| Formula | Space group | Case | Functional | Remark | Result |
|---|---|---|---|---|---|
| surface step RhCl(PF3)2* + AlH3* → Rh(PF3)2* + AlH3Cl* on the Al/Rh-terminated (110) face of RhAl | - | - | rev-vdW-DF2 | this method puts whole depositions too far uphill | ΔE of reaction with adsorbates at infinite separation -1.07 eV |
| Si3Ge (P-4m2) with B on 6.25% of the Ge sites (7.5×10²⁰ cm⁻³) | - | ordered alloy, periodic array of neutral dopants, at the undoped r2SCAN lattice, no spin-orbit coupling | DFT (r2SCAN) | not checked against measurements | ε_v − ε_F 0.277 eV; distance of the Fermi level below the bottom of the conduction band 0.842 eV |
| monoclinic InGaZnO4 (IGZO) | #10 | Ag at the Ga position, Ga and Zn ordered in rows, charge +1, spin 1/2, about Cs symmetry, nucleus: O with 1 Ga at 1.86 Å, 1 Ag at 2.00 Å and 1 Zn at 2.02 Å, 3.48 Å from the atom with the most spin, mean of 2 alike | hybrid DFT (HSE06) | the sign means little, as η is near 1 | C_Q(¹⁷O) 6.92 MHz; η_Q 0.91 |
| gas-phase electron-impact dissociative ionization e + PtBr(CO)2 → PtBr(CO)⁺ + CO + 2e | - | - | CCSD(T)//ωB97X-D3(BJ) | not checked against measurements | thermodynamic energy threshold E_thr at 0 K 10.51 eV |
| Al(CH3)3F* + MoF5* → Al(CH3)2F* + Mo(CH3)F5* on Mo(110) | - | - | harmonic transition-state theory on r2SCAN+rVV10//rev-vdW-DF2 | the same calculation in rev-vdW-DF2 missed its lab check on barriers; the barrier may be far too high, as the path may not begin at the reactant's lowest pose; only an estimate, as no saddle converged; a reactant or product has no intact minimum | common logarithm of the rate constant of the forward reaction in s⁻¹ per site, at 200 °C and unit coverages -4.7; common logarithm of the rate constant of the forward reaction in s⁻¹ per site, at 300 °C and unit coverages -1.8; common logarithm of the rate constant of the forward reaction in s⁻¹ per site, at 400 °C and unit coverages 0.2 |
| gas-phase dissociative ionization e⁻ + CuCl(NMe3) → CuCl⁺ + NMe3 + 2 e⁻ | - | - | r2SCAN-D4//ωB97X-D3(BJ) | not checked against measurements | thermodynamic energy threshold E_thr at 0 K 11.92 eV |
| orthorhombic NiSi (nickel monosilicide) | #62 | MnP-type structure, axes b < a < c, in tension along [001], other stresses relaxed | DFT (r2SCAN) | - | separation of the neighboring nickel atoms pulled apart most under tensile loading to 17.5% strain 3.630 Å |
| IrAl3 | P63/mmc | - | rev-vdW-DF2 | - | enthalpy of formation at 298 K (harmonic approximation) -0.647 eV per atom |
| Ni(tmeda)Cl2* + AlI2* → Ni(tmeda)Cl* + AlClI2* on the Al/Ni-terminated NiAl(110) surface | - | tmeda: tetramethylethylenediamine | r2SCAN+rVV10//rev-vdW-DF2 | this method puts whole depositions too far uphill; a pose with a barely broken bond is lower | ΔE of reaction with adsorbates at infinite separation -0.87 eV |
| amorphous phase of In-Ga-Zn-O with 4:1:1 cation stoichiometry | - | O atom (bonded to 3 In and 1 Zn at 2.07 to 2.34 Å), defect-free, quenched sample 4 | DFT (r2SCAN) | such values missed their lab check; a learned potential made the glass; the sign means little, as η is near 1 | ¹⁷O quadrupolar coupling constant C_Q 3.62 MHz; asymmetry parameter η of the electric field gradient tensor 0.90 |
| rhombohedral aluminum fluoride | - | Mg interstitial | DD-RSH-CAM | a further charge may be stable; a lower state may be missing; this method missed its lab check | q_max (stable charge states) 2 e |
| amorphous HfF4 | - | reaction Hf* + 4 F* + 2 pyridine(g) → Hf vacancy + HfF4(py)2(g) (py = pyridine) at a top Hf atom (originally bonded to 6 F), 1.39 nm² cell | r2SCAN+rVV10 | not checked against measurements; one site of one small amorphous model | net reaction energy per atom removed 0.72 eV |
| an isolated pair of neutral Cu and As atoms | - | lowest electronic state found, relative to the separate atoms | scalar-relativistic ωB97M-V | not checked against measurements | V(r = 0.6 Å) 834.9 eV; V(r = 0.7 Å) 482.3 eV; V(r = 0.8 Å) 286.7 eV; V(r = 0.9 Å) 167.5 eV; V(r = 1 Å) 98.87 eV; V(r = 1.1 Å) 59.77 eV |
| clean (0001) surface of ruthenium | - | C atom (in C4CrO4; bonded to O and Cr, and to 2 Ru of the surface) of reacted Cr(CO)6 (split into C4CrO4 (on Ru) and 2 × CO (on Ru)), coverage 0.99 per nm² | r2SCAN+rVV10 | other products may be lower | C–O bond length 1.22 Å; C–Cr bond length 1.91 Å; d_min(C_ads–Ru_surf) 2.28 Å; max. C-Ru bond length (adsorbate-substrate) 2.33 Å; height relative to the topmost heavy atom of the surface before adsorption 1.9 Å |
| a-SiO2 (4.1 OH/nm²) | - | reaction [C4H10O3P]* + Mo(cht)(CO)3 → [C4H10O3P]Mo(cht)(CO)2* + CO (Mo(cht)(CO)3 = tricarbonyl(cycloheptatriene)molybdenum) at a full inhibitor layer of butylphosphonic acid (bound by BuPO3H2 + OH* → PC4H10O3* + H2O; 3.4 per nm²), 1.45 nm² cell, gas at 10 Pa | transition-state theory on optB88-vdW//r2SCAN+rVV10 | not checked against measurements; a spectator ligand has slipped on or left its metal; an unconfirmed saddle; one patch of a glass that a learned potential made; the slab has a lower form; with estimated vibrations | Arrhenius E_a of the reaction from the adsorbed state at 250 °C 1.59 eV; decadic logarithm of the rate coefficient in s⁻¹ for reaction out of the adsorbed state at 250 °C -2.7; log10 k_r (reverse reaction, k_r in s⁻¹) at 250 °C 8.7; lg of the reactive collision probability at the surface at 250 °C -14.4 |
| gaseous Mn(CO)4 | - | name: tetracarbonylmanganese | ωB97M-V//ωB97X-D3(BJ) | not checked against measurements; far from the other functionals; a ground state's spin is unsure | VIE 7.14 eV |